Calculated properties

As measured, unstrained WS2 (P63/mmc) has a band gap of 1.4 eV (indirect, bulk).
Task: estimate the DD-RSH-CAM result for 2H-WS$_2$ in No. 194 (strained +3.6% in shear between [0001] and [11$\bar{2}$0]).
Answer: computed band gap 1.5 eV

Q: What does rVV10 give for V$_3$S$_2$ in No. 139?
A: The lowest optical phonon at the zone centre (negative if imaginary) is 80.68 cm⁻¹.

Q: What does HISS give for ordered GaAs$_{0.625}$Sb$_{0.375}$ in No. 160?
A: The computed smallest direct gap is 0.453 eV.

As measured, AlN (2H, P63mc) at ambient pressure has a band gap of 6.2 eV (300 K).
Q: What does HSE06 give for B1 AlN (20 GPa)?
A: The computed band gap is 6.6 eV.

Task: estimate the HSE06 result for MnRuAl in No. 129.
Answer: density of states within about 0.2 eV of the Fermi level 0.629 states/eV per atom, shear modulus (Hill average) 145.9 GPa, Young's modulus (Hill average) 362.3 GPa, elastic constant C11 391.5 GPa, elastic constant C12 124.3 GPa and elastic constant C13 177.4 GPa

Task: estimate the r2SCAN result for RhPS in P213.
Answer: formation energy -0.9 eV per atom

Task: estimate the N12 result for ZnMgPtSb in F-43m.
Answer: lowest optical phonon at the zone centre (negative if imaginary) 62.53 cm⁻¹

Q: What does AM05 give for IrRh in No. 59?
A: The volume is 14 Å³ per atom.

Q: What does HSE12s give for WAlB4 in P6/mmm?
A: The computed band gap is 0.0 eV.

Task: estimate the PBEsol result for In$_2$GaAlP$_4$ in No. 8 (under biaxial strain of -3.6% in the (100) plane) (remark: without LO-TO splitting).
Answer: highest zone-center phonon 436 cm⁻¹

Q: What does PBEsol give for Ge$_2$N$_2$O in No. 36?
A: The bulk modulus is 79 GPa.

Task: estimate the r2SCAN result for Co$_2$Al$_3$ in No. 139.
Answer: lowest optical phonon at the zone centre (negative if imaginary) 181.4 cm⁻¹

Task: estimate the LAK result for Ta$_5$NbC$_3$ in No. 8.
Answer: density of states within about 0.4 eV of the Fermi level 0.346 states/eV per atom

Task: estimate the PET-OMat-S+D3(BJ) (machine-learned potential) result for MgV$_2$Cl$_6$ in No. 12 (remark: not the ground state).
Answer: lowest optical phonon at the zone centre (negative if imaginary) 83.01 cm⁻¹

Q: What does PBEsol give for LiScPtSn in No. 216?
A: The elastic constant C44 is 94.48 GPa, the Poisson's ratio (Hill average) is 0.270, the longitudinal speed of sound in a polycrystal is 4.718 km/s, the transverse speed of sound in a polycrystal is 2.650 km/s and the elastic Debye temperature is 343.3 K.

Q: What does r2SCAN give for Na$_2$LiVS$_2$Se$_2$ in No. 3?
A: The formation energy is -1.2 eV per atom.